Simulation summary

InAlTe3 (space group Cc); r2SCAN (remark: signs depend on the cell's orientation); second-harmonic coefficient (d33): -202 pm/V; second-harmonic coefficient (d11): 82.5 pm/V; second-harmonic coefficient (d12): -60.3 pm/V; second-harmonic coefficient (d32): 47.5 pm/V; second-harmonic coefficient (d31): 40.4 pm/V; second-harmonic coefficient (d13): -2.61 pm/V